Computed values

non-crystalline Al2O3 with 7.2 surface OH groups per square nanometer, reaction SiMe2Cl2 → SiMe2Cl* + Cl* (SiMe2Cl2 = dichlorodimethylsilane), surface cell area 1.11 nm² by ωB97M-V//r²SCAN+rVV10 (remark: not checked against measurements; a product has no bond to the surface, and might desorb; one patch of a glass that a learned potential made; the slab has a lower form) -> reaction energy (from the separated reactants to the adsorbed products, with the surface annealed) -1.40 eV